DFT results

HSE predicts that La substituting for Hf (LaHf) in hafnium oxide HfO2 (#29) (μ_tot(q = +1) = 2 μB, μ_tot(q = 0) = 1 μB, q = 0 in a metastable atomic configuration) (remark: the same atoms are lower as another defect; the carrier changes its orbital on the way; from an extrapolated curve; such barriers missed their lab check, and real ones can be far lower) has a classical barrier for hole capture at charge state 0 (configuration-coordinate diagram) of 0.06 eV and a non-radiative hole-capture barrier by Marcus theory, starting from charge state 0 of 0.07 eV.

RPBE on rescaled r2SCAN geometries predicts that interstitial O (O_i) in zirconium nitride ZrN (#225) (lowest-energy site, O coordinated by 4 Zr and 4 N, O from H2O with H2 as by-product) (remark: not checked against measurements) has a dissolution energy neglecting zero-point vibrations of 2.22 eV and an energy of dissolution (r2SCAN ZPVE included) of 2.05 eV.

r2SCAN+rVV10 gives the band of the Si-O stretch of OH bonded to Si (the lower in wavenumber of 2 such; one mode per cell) at the reacting site before the step O-Hf(C5H5)(NMe2)2* → O-HfH(C5H5)(NMe2)* + MeN=CH2 (earlier: HfCp(NMe2)3 binds at O-H and loses NMe2 as HNMe2) on low-cristobalite SiO2(101) (single-silanol coverage: 4.9 nm⁻²) (cell area 1.6 nm²) (remark: such values missed their lab check in r2SCAN+rVV10) a ν̃_harm of 907 1/cm and a harmonic wavenumber with deuterium substituted for hydrogen of 906 1/cm.

r2SCAN ΔSCF predicts that a Ga atom (neighbours O at 1.81, 1.85, 1.87 and 1.88 Å; nearest metal Ga at 2.79 Å; 3.96 Å from the defect) at an O vacancy (charge +2; the missing O was bonded to 1 In and 2 Ga; nearest metals In at 2.2 Å, Ga at 2.4 Å, Ga at 2.8 Å, Ga at 2.9 Å and Zn at 3.0 Å) in In-Ga-Zn oxide (amorphous, 1:3:2 metal atomic ratio) (remark: not checked against measurements; a learned potential made the glass; without the cell's charged background, about 0.2 eV higher per unit of positive charge) has a Ga 2p core-level binding energy shift relative to the Ga average in the defect-free film of 0.69 eV.

HSE predicts that N on O's site next to Nb on Sn's site in rutile SnO2 (P42/mnm) (in its lowest form at each charge) (remark: the pair may not be bound; not checked against measurements) has a relaxation volume (charge state +1, electron reservoir at the VBM) of 1.0 Å³ and a relaxation volume at charge +1, Fermi level at the bottom of the conduction band of 9.8 Å³.

LAK on r2SCAN geometries gives InP (F-43m) with Sb on 6.25% of the P sites (1.2×10²¹ cm⁻³) (periodic array of neutral dopants, at the undoped r2SCAN+rVV10 lattice, no spin-orbit coupling) (remark: not checked against measurements) a VBM shift upon doping, with host-core alignment of 0.139 eV, a spectral weight retained by the valence band edge of 91 %, a Sb share of the VB edge of 14 %, a CBM energy of the doped crystal relative to the pristine CBM, after alignment at the host cores of 0.057 eV, a spectral weight retained by the conduction band edge of 92 % and a Sb character of the CBM of 1.6 %.

TASK gives an H interstitial near the Al2O3/In0.5Ga0.5As(110) interface (0.2 Å into the amorphous Al2O3 from interface 2, the lower (110) face of In0.5Ga0.5As against Al2O3, bonded to 1 As at charge +1, bonded to 1 Al + 1 Ga at charge -1) (remark: one site in one model; includes a wider rearrangement of the stack; the same calculation in HSE06 missed its lab check) a defect transition level (+1/-1) above E_V of In0.5Ga0.5As of 0.77 eV.

transition-state theory on r2SCAN+rVV10 with PBEsol's prefactor gives one Au adatom at the A step of Rh(111), the step with a square microfacet (remark: this method missed its lab check on barriers; the slab's magnetism may be an artefact; only a scale, as the barrier is under 3 kT) a terrace hopping rate per path at 250 °C of 5.8e+10 s⁻¹ and a terrace hopping rate per path at 400 °C of 1.1e+11 s⁻¹.

optB86b-vdW on r2SCAN geometries predicts that Bi substituting for Ti (BiTi) in titanium aluminum carbide Ti2AlC (#194) (remark: not checked against measurements) has a Bi impurity formation energy, referenced to bulk Bi and bulk Ti of 4.72 eV.

r²SCAN predicts that W on Ga's site near the interface of amorphous Al2O3 on β-Ga2O3(-201) (0.3 Å from interface 1 on the β-Ga2O3 side) (remark: one site in one model; one charge is only metastable) has a Fermi-level position of the +1/0 charge-state crossover above the β-Ga2O3 VBM of 3.76 eV.

LDA on PBEsol geometries predicts that tin atoms randomly occupying aluminum lattice sites in Al (#225) (defect-to-lattice-site ratio 12.0:100) has a DOS at E_F of 0.43 states/(eV atom).

RPBE on r2SCAN geometries predicts that the S primary knock-on atom (PKA) in tungsten sulfide WS2 (2H form, one trajectory with 9.09 eV transferred to an atom bound to 3 tungsten atoms, supercell of 150 atoms at 0 K on the r2SCAN+rVV10 lattice, initial momentum approx. 3° off [000-1] and 128° off the direction toward a bonded neighbour, its line passing 0.2 Å from the W site 4.7 Å further on) (remark: not checked against measurements) has an excess potential energy ΔE_pot over the pristine lattice at the trajectory's highest-energy snapshot of 8.20 eV.

r2SCAN ΔSCF on r2SCAN+rVV10 geometries gives a surface O atom (bonded to Si, and to Zr of the adsorbate; accepting an H bond from N; level with the adsorbate-free surface's top heavy atom) beside intact adsorbed ZrCl4 on OH/NH-terminated β-Si3N4(0001) with 6.0 OH nm⁻² and 6.0 NH nm⁻² (θ = 0.67 nm⁻²) (remark: its lab check passed, but had no case like this; the surface is metastable, as it has a lower form; a bond of the surface opens) an O 1s core ionization energy (relative to the vacuum level of the surface with no adsorbate, calibrated using one experimental peak) of 536.92 eV.

LC-ωPBE-D3(BJ)/SMD//B3LYP-D4 predicts that the aqueous reaction Si(CH3)2(OSiH3)(C(CH3)3) + HF → SiF(CH3)2(C(CH3)3) + SiH3(OH) (undissociated molecules at 1 mol/L in pure water, no explicit solvent) (remark: checked against only a few measurements; the continuum hydrates HF too weakly) has a reaction free energy at 25 °C of -32.7 kJ/mol.

r²SCAN predicts that amorphous Al2SiO5 with one added Co atom (total cell charge +1, mean over cells of the lowest-energy site) (remark: this method missed its lab check; a learned potential made the glass) has a shortest Co–X distance (X = any atom) of 2.01 Å.

LDA gives polar orthorhombic (Pca21) HfO2 with In on 6.25% of the cation sites and compensating vacancies on 1.56% of the O sites ((001) film at 0% biaxial strain, one quasi-random Hf30In2O63 cell, uniform polarization reversal with oxygen crossing the cation planes, through Pbcm) (remark: the same calculation in r2SCAN+rVV10 missed its lab check; real films switch at far lower fields) an intrinsic coercive field from the maximum slope of the switching path, forward of 21.7 MV/cm and an intrinsic switching field from the maximum slope of the energy path, backward of 19.6 MV/cm.